At the r2SCAN + T-matrix and Boltzmann transport level, Hf_{Si} in 4H-silicon carbide (4H phase, neutral defect at the cubic (k) Si site, averaged over crystal directions) (remark: this method missed its lab check) shows a phonon thermal conductivity at room temperature and a defect density of 1 × 10¹⁷ cm⁻³ of 422 W/mK, a lattice thermal conductivity κL (300 K, 1e18 defects/cm³) of 387 W/mK, a κL at room temperature with 1 × 10¹⁹ defects/cm³ of 289 W/mK and a lattice thermal conductivity (LTC) with 1 × 10^20 defects/cm^3 at room temperature of 134 W/mK.